First-principles data

GGA-PBEsol gives a (101)-oriented AgCu4Zn5 surface (space group P4/mmm, #123) (film 11.2 angstroms in thickness) a work function of 4.48 eV.

As measured, ZnP2 (black modification (type 2)) has a band gap of 1.6 eV (single crystal, 2 K, from C exciton series, E parallel to c). B1WC gives zinc diphosphide (space group Pna21, #33) a calculated band gap of 2.29 eV.

GGA-PBEsol gives Co4Pd3Pt3Ni2 (space group P1, #1) a density of 13.52 g/cm³, a mean distance to the nearest neighbour of 2.511 Å, a lattice constant a of 5.283 Å, a lattice constant b of 5.287 Å, a lattice constant c of 6.857 Å and a mean distance from Pd to its 12 nearest neighbours of 2.660 Å.

GGA-PBEsol gives S substituting for O (site 1 of 3) in Sr2GeO4 (space group Ama2) (1 in 24) a mean distance from the doped site to its nearest neighbour of 2.162 Å.

r²SCAN predicts that a molybdenum-on-zirconium substitution (next to 6 Au and 4 Pt) in Zr2PtAu3 (space group P4mm, #99) (1 in every 8 substituted) (remark: doubtful) has a net spin moment of the cell of 2.057 μB.

HISS gives the neutral molybdenum vacancy in W3MoGe4Si4 (space group P4mm, #99) (cell size N_atoms = 48) a density of states within about 0.4 eV of the Fermi level of 0.130 states/eV per atom.

r²SCAN gives a silicon-on-boron substitution (site 4 of 5) in In2B5N7 (space group Cm, #8) (1 in every 15 substituted) a lattice constant a of 14.36 Å, a lattice constant b of 2.701 Å, a lattice constant c of 6.695 Å, a mean distance from the doped site to its 4 nearest neighbours of 1.749 Å and a change in volume per atom of 3.946 %.

HSE predicts that Hf2WSi2 (space group P4/mbm, #127) has a density of states within about 0.2 eV of the Fermi level of 0.229 states/eV per atom.

GGA-PBEsol predicts that Ag substituting for Hg in Rb2NaHgF6 (space group Fm-3m) (1 in 4) has a substitution energy of 0.20 eV.

r²SCAN predicts that the neutral nitrogen self-interstitial in SrHf3N4 (space group P63/mmc, #194) (cell size N_atoms = 48) has a density of states within about 0.4 eV of the Fermi level of 0.212 states/eV per atom.

r²SCAN gives a (11-20)-oriented Au3In3BiSb2 surface (space group P3m1, #156) (film 4.6 angstroms in thickness) a calculated band gap of 0.00 eV.

r²SCAN+D3(BJ) gives a bismuth-on-molybdenum substitution (site 2 of 2) in VMo2TaS8 (space group Pmm2, #25) (1 in every 4 substituted) (remark: doubtful: the cells may be in different spin or electronic states, so their differences needn't come from the stated change) a density of states within about 0.4 eV of the Fermi level of 0.382 states/eV per atom.

HSE predicts that a (100)-oriented SrNiSi3 surface (space group I4mm, #107) (film 12.4 angstroms in thickness) (remark: doubtful: it includes the strain energy of another functional's geometry) has a surface energy of 0.92 J/m².

r²SCAN predicts that a nickel-on-manganese substitution in Heusler MnPd2In (1 in every 8 substituted) has a lattice constant a of 6.355 Å, a mean distance from the doped site to its 8 nearest neighbours of 2.728 Å and a change in volume per atom of -0.958 %.

r²SCAN+D3(BJ)-ATM predicts that a tellurium-on-chlorine substitution in rhombohedral yttrium oxychloride (1 in every 8 substituted) has a net spin moment of the cell of 1 μB.

MACE-MPA-0 (machine-learned potential) gives a titanium-on-selenium substitution in TeSeO4 (space group Cc, #9) (1 in every 4 substituted) a substitution energy of -6.50 eV.